First-principles data

r2SCAN+rVV10 run on a-SiO₂ with an OH site density of 4.1 sites/nm², acetone adsorbed, 1.45 nm² cell (remark: one patch of a glass that a learned potential made; the slab has a lower form) finished: change in surface dipole moment per simulation cell upon adsorption (positive when its positive end faces outward) = -0.06 e Å, zero-point energy (ZPE) contribution to the adsorption energy = 0.08 eV, entropy change on adsorption (harmonic approximation, 250 °C, 1 bar) = -177 J/(mol K)
r2SCAN+rVV10 run on amorphous Al2O3 with 7.2 OH per nm², phenol adsorbed, 1.11 nm² cell (remark: includes a surface proton's move; one patch of a glass that a learned potential made; the slab has a lower form) finished: change in surface dipole moment per simulation cell upon adsorption (positive when its positive end faces outward) = 0.18 e Å, zero-point energy (ZPE) contribution to the adsorption energy = 0.04 eV, entropy change on adsorption (harmonic approximation, 250 °C, 1 bar) = -191 J/(mol K)